Calculated properties

a-InGaO (In:Ga = 1:2), In atom (bonded to 6 O; 3.90 Å from the defect) at an O vacancy (charge +2; the missing O was bonded to 2 Ga; nearest metals Ga at 1.9 Å, Ga at 2.7 Å, Ga at 2.8 Å, In at 2.8 Å and Ga at 3.1 Å)
functional: LAK on r2SCAN geometries
remark: such values missed their lab check, which had only other elements; a learned potential made the glass
quadrupole coupling C_Q of ¹¹⁵In: 155 MHz

SiH4(ads) → SiH3(ads) + H(ads) on Mo(321) at a Cl precoverage of 7.2 nm⁻², cell cross-section 1.11 nm^2
functional: rev-vdW-DF2
remark: this method missed its lab check on clean surfaces' barriers
reverse activation barrier from the separately adsorbed products: 1.52 eV
energy of the transition state relative to the gas-phase reactant: -0.89 eV

4H-carborundum, vanadium atom occupying a silicon lattice site neighboring a carbon vacancy defect, 4H polytype, charge +1, spin 1, on the hexagonal site of C and the hexagonal site of Si, about C3v symmetry
functional: PBEsol on HSE06 geometries
net spin on all the C atoms: 0.17 electrons
net spin on all the Si atoms: 0.34 electrons
net spin on all the V atoms: 1.49 electrons

amorphous InGaZnO_x (In/Ga/Zn molar ratio 3/2/1), O atom (bonded to 4 In; 3.15 Å from the defect) at interstitial H (charge -1; as H on metal; nearest metals Ga at 1.5 Å, In at 2.3 Å, Ga at 3.4 Å, Ga at 3.7 Å and Zn at 3.8 Å)
functional: r2SCAN
remark: such values missed their lab check; a learned potential made the glass; usually not the lowest form at this charge; includes a lasting rearrangement of the glass
quadrupole coupling C_Q of ¹⁷O: -2.80 MHz
field-gradient asymmetry η: 0.59

short-circuited CoAl/PbZr0.5Ti0.5O3/CoAl (001) heterostructure with Co-terminated CoAl and with PbZr0.5Ti0.5O3 in the tetragonal P4mm phase, 16 cation planes thick, ending in (Zr,Ti)O2 below and PbO above, ordered alloy, CsCl-type CoAl strained to fit the film, abrupt single-domain model, polarized toward the top interface
functional: RPBE on r2SCAN+rVV10 geometries
remark: the same calculation in HSE06 missed its lab check; sensitive to spin; a band edge may be pinned at the Fermi level
electron barrier (interface that the polarization points away from): 1.20 eV
electron barrier (interface that the polarization points toward): 0.30 eV
hole barrier (interface that the polarization points away from): 1.31 eV
hole barrier (interface that the polarization points toward): 2.20 eV

Zr(OH)3-NH2 + H3O⁺ acid hydrolysis reaction (aq, Zr–N cleavage, cluster model of oxidized Zr nitride surface), extra explicit H2O: 3, etchant: 1 mol/L, reaction type: hydrolysis
functional: PBE0-D3(BJ)/SMD//B3LYP-D4
remark: this method missed its lab check; the metal has fewer neighbors than in many solids, so may react far more easily than its film; the metal may hold too few waters; ωB97M-V's barriers on metals are below measured ones
Gibbs energy barrier at 25 °C (largest rise from the reactants or any minimum reached first): 55.6 kJ/mol
log10 of the Eyring rate per bond in s⁻¹ (25 °C, 1 mol/L of etchant): 3.1

gaseous Ta(NtBu)(OH)2, name: (tert-butylimido)dihydroxotantalum
functional: G0W0@ωB97X-D3(BJ)//ωB97X-D3(BJ)
remark: not checked against measurements
binding energy of occupied level 7 (counted from the highest, with levels of like energy grouped): 12.1 eV
binding energy of occupied level 8 (counted from the highest, with levels of like energy grouped): 12.1 eV
binding energy of occupied level 9 (counted from the highest, with levels of like energy grouped): 12.4 eV
binding energy of occupied level 10 (counted from the highest, with levels of like energy grouped): 12.9 eV
binding energy of occupied level 11 (counted from the highest, with levels of like energy grouped): 13.1 eV
binding energy of occupied level 12 (counted from the highest, with levels of like energy grouped): 13.7 eV

amorphous In-Ga-Zn oxide (In:Ga:Zn = 2:3:1), O atom (bonded to 2 In, 1 Ga and 1 Zn; 1.82 Å from the defect) at interstitial H (charge +1; as a hydroxyl; nearest metals Ga at 2.5 Å, Zn at 2.6 Å, Zn at 2.8 Å, In at 2.9 Å and In at 2.9 Å)
functional: r2SCAN
remark: such values missed their lab check; a learned potential made the glass
quadrupole coupling C_Q of ¹⁷O: -1.82 MHz
field-gradient asymmetry η: 0.66

single oxygen vacancy near the interface between (100)-oriented orthorhombic HfO2 and the amorphous SiO2 beneath it, 5.0 Å into the amorphous SiO2 from interface 1, total charge 0, reaction: Si-Si + a free H atom → Si• + H-Si, or a bridge of H
functional: LC-ωPBE
remark: one path at one site in one model; an end point may not be fully relaxed; may include a change elsewhere in the stack; not checked against measurements
energy of the initial state relative to the neutral site alone and a free H atom: 0.05 eV

amorphous InGaZnO4 with 6.9 OH per nm², band of the antisymmetric Ga-C stretch of CH3 bonded to Ga (one mode per cell) at the reacting site before the step O-GaMe2* + H2O → O-GaMe(OH)* + CH4 (earlier: GaMe3 binds at O-H and loses Me as CH4), 1.2 nm² cell
functional: rev-vdW-DF2
remark: not checked against measurements; one small patch, and a learned potential made the glass
infrared intensity (per cell, field normal to the surface): 1.3 km/mol

surface reaction Si3H8* → SiH3SiHSiH3* + H* over IrSi(011), Si-terminated, axes b < a < c, with a preadsorbed F density of 5.1 per nm², cell cross-section 1.57 nm^2
functional: rev-vdW-DF2
remark: this method missed its lab check on clean surfaces' barriers; a bond is so stretched that an adsorbate may be little more than its pieces; an adsorbed state may be short-lived; the saddle is mainly another motion than the bond's breaking
reverse activation barrier from the separately adsorbed products: 1.96 eV

InP (indium monophosphide) in No. 216, ordered alloy with B substituting for 1 of 8 In atoms, charge-neutral In7BP8 cell with F-43m symmetry, sheared on the (111) plane in the [11-2] direction, remaining stresses relaxed to zero
functional: r2SCAN
strain energy (at 1.4% shear strain): 0.4 meV/atom
strain energy (at 3.5% shear strain): 2.6 meV/atom
strain energy (at 7% shear strain): 10.0 meV/atom
strain energy (at 10.5% shear strain): 21.5 meV/atom
strain energy (at 14% shear strain): 36.5 meV/atom
strain energy (at 17.5% shear strain): 54.4 meV/atom

Br transfer from adsorbed SiH3Br to the Mo/Si-terminated tetragonal MoSi2(110) surface to give SiH3* and Br*
functional: harmonic transition-state theory on rev-vdW-DF2
remark: this method missed its lab check on barriers; it probably has a faster way to split
log10 of the forward rate constant in s⁻¹ (200 °C): 11.8
log10 of the forward rate constant in s⁻¹ (300 °C): 11.9
log10 of the forward rate constant in s⁻¹ (400 °C): 12.0
log10 of the backward rate constant in s⁻¹ (300 °C, per site at unit coverages): 10.6
log10 of the reaction probability per collision from the gas (300 °C): 0.0

a-HfAl2O5, reaction Hf-O + NH3 → Hf-NH2 + H-O of one molecule with one Hf-O bond, single site chosen for a low-energy product: bond length 1.96 Å, Hf under attack with 6 O neighbors, departing O with 2 Hf neighbors and a bond angle of 139°
functional: r2SCAN+rVV10
remark: this method missed its lab check on reaction energies; a learned potential made the glass; other bonds change too; the search is unsure in glasses with a metal
reaction energy (from the free gas and the empty glass, negative if favourable): -0.54 eV

amorphous InGaZnO_x (In/Ga/Zn molar ratio 5/1/6), O atom (bonded to 1 In and 3 Zn; 3.78 Å from the defect) at an O vacancy holding one H (charge +1; as H on metal; the missing O was bonded to 4 Zn; nearest metals Zn at 1.9 Å, Zn at 1.9 Å, Zn at 1.9 Å, Zn at 2.2 Å and Ga at 3.4 Å)
functional: HSE06 on r2SCAN geometries
remark: such values missed their lab check; a learned potential made the glass
quadrupole coupling C_Q of ¹⁷O: -2.85 MHz

amorphous Ga-Zn oxide (Ga:Zn = 1:1), O atom (bonded to 1 Ga and 2 Zn; 2.68 Å from the defect) at interstitial H (charge -1; as H on metal; nearest metals Zn at 1.7 Å, Zn at 1.8 Å, Ga at 3.0 Å, Ga at 3.1 Å and Ga at 3.1 Å)
functional: r2SCAN
remark: such values missed their lab check; a learned potential made the glass; usually not the lowest form at this charge
quadrupole coupling C_Q of ¹⁷O: 5.40 MHz
field-gradient asymmetry η: 0.47